Calculated properties

Formula, Space group, System, Functional, Remark, Result
AlCu2GaO4, "C2/m, no. 12", -1.5% biaxial strain in the (001) plane, DFT-PBE, -, average volume per atom 10.6 A^3/atom
Ti2MoCo, P2/m, -, DFT-PBE, -, average of the 14 shortest interatomic distances from the Co site 2.834 Å
sodium antimonate, "R3c, no. 161", -, DFT-PBEsol, doubtful, minimum optical phonon frequency ω_min at the Γ point (imaginary modes negative) -42.09 1/cm
zirconium germanate, "P-4m2, no. 115", -, DFT-PBEsol, -, calculated minimum direct band gap 1.110 eV